DFT results

| crystal | case | method | remark | result |
|---|---|---|---|---|
| (2×1)-reconstructed Si(100) surface with each dimer atom capped by a single H | etch step (*Si)2(*SiH)CH + HCl(g) → (*Si)(*SiH)CH2 + *SiCl (HCl breaking the C-Si back bond; C in place of the reacting Si atom), 1.18 nm² surface cell | HSE06-D3(BJ)//r²SCAN+rVV10 with a CCSD(T) cluster correction | r2SCAN+rVV10 missed its lab check on barriers | reaction barrier measured from the adsorbed initial state 1.54 eV; energy of the transition state with respect to the infinitely separated reactants 1.32 eV; E$_a$ (reverse) 1.60 eV; effective barrier (largest energy rise from an earlier to a later state along the pathway) 1.54 eV |
| otherwise clean Si(001)-2×1, with its top layer of Ge | reaction SiCl2* → SiCl* + Cl* (decomposition of an adsorbed fragment; the group's Cl moves to a surface Ge atom that is two bonds from its site) bridging the two atoms of one dimer (Ge and Ge), 2.36 nm² cell | r²SCAN+rVV10 | this method missed its lab check on barriers | activation barrier 0.90 eV; energy barrier of the reverse step 0.46 eV |
| amorphous SiO2 with 4.1 OH per nm² | reaction O-H* + Ru(cymene)(chd) → O-Ru(cymene)(chd·H)* (Ru(cymene)(chd) = (1,3-cyclohexadiene)(p-cymene)ruthenium), 1.45 nm² cell | optB88-vdW//r²SCAN+rVV10 | r2SCAN+rVV10 missed its lab check on barriers; a lower path may exist; one patch of a glass that a learned potential made; the saddle may be that of another motion; the slab has a lower form | energy barrier with respect to the adsorbed state 0.58 eV; energy of the transition state with respect to the separated reactants -0.99 eV |
| β-Si3N4(0001) with 6.0 NH2 and 6.0 NH per nm² | etch step (*N)SnF3 + HF(g) + H2O(g) → *NH + H2O(g) + SnF4(g) (HF breaking the last Sn-N back bond, with H2O as the proton's relay; once the site has reacted with 2 HF; Sn in place of the reacting Si atom; the site also has a dative bond to *NH; the site also has a dative bond to *NH2), 1.50 nm² cell | HSE06-D3(BJ)//r²SCAN+rVV10 with a ωB97M-V cluster correction | r2SCAN+rVV10 missed its lab check on barriers; a higher saddle may lie on the way; the saddle covers only part of the step | reaction barrier measured from the adsorbed initial state 1.33 eV; energy of the transition state with respect to the infinitely separated reactants 0.18 eV; reverse barrier height measured from the adsorbed product state 1.72 eV; effective activation energy E$_a$,eff (largest rise from any state to any subsequent state, desorption included) 3.00 eV |